{"compound": "a-InGaZnO4 at a low density of 5.53 g/cm³", "system": "O atom (neighbours Zn at 1.97 Å (which has 4 O), In at 2.02 Å (5 O), In at 2.11 Å (5 O); H at 1.98 Å; 1.98 Å from the defect) with the most spin in its sphere at interstitial H (charge 0; as H on metal; nearest metals In at 2.1 Å, In at 2.7 Å, In at 2.8 Å, Zn at 3.0 Å and In at 3.4 Å)", "method": "LAK on r2SCAN geometries", "remark": "a learned potential made the glass; this form is never the stable one in HSE06", "integrated s spin density within the atom's PAW sphere [electrons]": 0.010, "p spin population ρp inside the atom's PAW sphere [electrons]": 0.284}
{"compound": "amorphous In-Ga-O with In:Ga = 1:2", "system": "O atom (neighbours Ga at 1.85 Å (which has 3 O), Ga at 1.87 Å (4 O), Ga at 2.06 Å (6 O); 2.7 Å from the defect) at an O vacancy (charge +1; the missing O was bonded to 1 In and 2 Ga; nearest metals Ga at 1.5 Å, Ga at 1.9 Å, In at 2.4 Å, Ga at 3.5 Å and Ga at 3.5 Å)", "method": "LAK on r2SCAN geometries", "remark": "a learned potential made the glass; this form is never the stable one in HSE06", "integrated s spin density within the atom's PAW sphere [electrons]": 0.004, "p spin population ρp inside the atom's PAW sphere [electrons]": 0.066}